Simulation summary

[r²SCAN with an RPA correction] InP (F-43m, no. 216), (111) ISF: planar fault energy = 18.3 mJ/m²